Simulation summary

crystal & space group & case & functional & remark & result \\
\hline
CoSi & P2$_{1}$3 & freestanding [111]-oriented nanowire, 1.32 nm in diameter,, 98-atom Co$_{49}$Si$_{49}$ repeat unit & RPBE on rescaled r²SCAN geometries & - & largest atomic magnetic moment 1.21 μB; lowest atomic magnetic moment (negative if opposed to the largest) -0.18 μB; net sum of the atomic magnetic moments (per 98-atom cell) 15.08 μB \\
Ta$_{2}$N & P$\bar{3}$m1 & freestanding [2$\bar{1}$$\bar{1}$0]-oriented nanowire, 0.81 nm in diameter,, 12-atom Ta$_{8}$N$_{4}$ repeat unit & DFT-r2SCAN & magnetic here, unlike the bulk, perhaps spuriously & largest atomic magnetic moment 0.45 μB; lowest atomic magnetic moment (negative if opposed to the largest) -0.32 μB; net sum of the atomic magnetic moments (per 12-atom cell) 0.01 μB \\
HfN & Fm$\bar{3}$m & freestanding [111]-oriented nanowire, 0.61 nm in diameter,, 20-atom Hf$_{10}$N$_{10}$ repeat unit & PBEsol on rescaled r²SCAN geometries & partly reconstructed from the ideal cut; another spin state competes & largest atomic magnetic moment 0.17 μB; lowest atomic magnetic moment (negative if opposed to the largest) -0.07 μB; net sum of the atomic magnetic moments (per 20-atom cell) 0.80 μB \\
RhSi & Pnma & free-standing 0.77 nm thick (010) film, 5 atomic layers & DFT-r2SCAN & magnetic here, unlike the bulk, perhaps spuriously; functionals differ widely on its moments & largest atomic magnetic moment 0.20 μB; lowest atomic magnetic moment (negative if opposed to the largest) -0.01 μB; net sum of the atomic magnetic moments (per 20-atom cell) 1.10 μB \\
Mo$_{3}$Si & Pm$\bar{3}$n & freestanding [110]-oriented nanowire, 0.64 nm in diameter,, 15-atom Mo$_{11}$Si$_{4}$ repeat unit & PBEsol on rescaled r²SCAN geometries & functionals differ widely on its moments; its moments gain little, and may vanish with more k-points & largest atomic magnetic moment 0.00 μB \\
Al3Ti & I4/mmm & free-standing 1.02 nm diameter [100] nanowire, D022 structure, 20 atoms per repeat, as Al15Ti5 & DFT-r2SCAN & magnetic here, unlike the bulk, perhaps spuriously; functionals differ widely on its moments; a lower magnetic state may have been missed & largest atomic magnetic moment 0.94 μB; lowest atomic magnetic moment (negative if opposed to the largest) -0.04 μB; net sum of the atomic magnetic moments (per 20-atom cell) 2.79 μB \\
IrSi & Pnma & isolated 1.66 nm thick (101) slab, 24-atomic-layer slab, Ir-terminated on both sides, unrelaxed spacing of 0.21 Å to the subsurface Si layer & DFT-r2SCAN & magnetic here, unlike the bulk, perhaps spuriously; functionals differ widely on its moments & largest atomic magnetic moment 0.16 μB; lowest atomic magnetic moment (negative if opposed to the largest) -0.02 μB; net sum of the atomic magnetic moments (per 32-atom cell) 0.44 μB \\